formula  symmetry  system  theory  remark  result
BaCaAs2  P-6m2  (11-20) surface, 14.2 Å film  DFT-r2SCAN  -  average nearest-neighbor distance 2.822 Å; film thickness (nucleus to nucleus) 12.08 Å
Mg3IrAu2  P4/mmm  (110) surface, 13.4 Å film  DFT-r2SCAN  -  average nearest-neighbor distance 2.727 Å; film thickness (nucleus to nucleus) 11.27 Å; closest atom–atom distance 2.604 Å
(100) CoInTi2 surface  C2/m, #12  film thickness 6.2 Å  DFT-r2SCAN  -  average nearest-neighbor distance 2.414 Å; film thickness (nucleus to nucleus) 5.277 Å; closest atom–atom distance 2.189 Å
Fe2AlSi  P4/mmm  (110) surface, 3.9 Å film  DFT-r2SCAN  -  average nearest-neighbor distance 2.438 Å; film thickness (nucleus to nucleus) 2.784 Å; closest atom–atom distance 2.403 Å
Tl2ZrBr6  C2/m  (001) surface, 12.2 Å film  DFT-HSE06  -  average nearest-neighbor distance 2.781 Å; film thickness (nucleus to nucleus) 10.39 Å; closest atom–atom distance 2.567 Å
(010) Ag2SeSiTe2 surface  Cmc2_1, #36  film thickness 11.1 Å  DFT-HSE06  -  average nearest-neighbor distance 2.492 Å; film thickness (nucleus to nucleus) 9.221 Å; closest atom–atom distance 2.163 Å
(001) BRbS3 surface  P2_1/c, #14  film thickness 8.4 Å  DFT-HSE06  -  average nearest-neighbor distance 2.169 Å; film thickness (nucleus to nucleus) 9.865 Å; closest atom–atom distance 1.748 Å
(11-20) MgNi2Si2Y surface  P-3m1, #164  film thickness 8.1 Å  DFT-r2SCAN  -  average nearest-neighbor distance 2.443 Å; film thickness (nucleus to nucleus) 6.612 Å; closest atom–atom distance 2.270 Å
(10-11) Ir2PdSn4 surface  R-3m, #166  film thickness 7.2 Å  DFT-r2SCAN  -  average nearest-neighbor distance 2.675 Å; film thickness (nucleus to nucleus) 5.569 Å; closest atom–atom distance 2.641 Å
CaSc2Pt3  P4/mmm  (101) surface, 12.4 Å film  DFT-r2SCAN  -  average nearest-neighbor distance 2.743 Å; film thickness (nucleus to nucleus) 11.25 Å; closest atom–atom distance 2.569 Å
Co2Se3  -  (0001) film, about 10 Å thick, with Cr for the outermost Co  DFT-PBEsol  doubtful: the cells may differ in a second way, such as a distortion that only some of them made, so their differences needn't come from the stated change  average nearest-neighbor distance 2.349 Å; thickness t measured between outermost atomic centres 7.936 Å; shortest interatomic distance between a substituted site and the remainder of the film 2.426 Å
(110) AlMg3Sr4 surface  P4/mmm, #123  film thickness 5.7 Å  DFT-r2SCAN  -  average nearest-neighbor distance 3.376 Å; film thickness (nucleus to nucleus) 3.448 Å; closest atom–atom distance 3.308 Å
(010) AgNi3SbSn2 surface  Cm, #8  film thickness 4.1 Å  DFT-r2SCAN  -  average nearest-neighbor distance 2.501 Å; film thickness (nucleus to nucleus) 2.965 Å; closest atom–atom distance 2.447 Å
VRhNiZn  P4mm  (110) surface, 5.7 Å film  DFT-r2SCAN  -  average nearest-neighbor distance 2.451 Å; film thickness (nucleus to nucleus) 4.145 Å; closest atom–atom distance 2.388 Å
Mg2Sc2Zr  -  (001)-cut slab, thickness ≈ 11 Å, indices referred to the ordered cell, Hg substituted for the outermost Mg  DFT-PBEsol  -  average nearest-neighbor distance 3.005 Å; thickness t measured between outermost atomic centres 8.192 Å; shortest interatomic distance between a substituted site and the remainder of the film 2.967 Å
(110) In2Pd3Sb surface  Cmcm, #63  film thickness 12.2 Å  DFT-r2SCAN  -  average nearest-neighbor distance 2.688 Å; film thickness (nucleus to nucleus) 10.46 Å; closest atom–atom distance 2.654 Å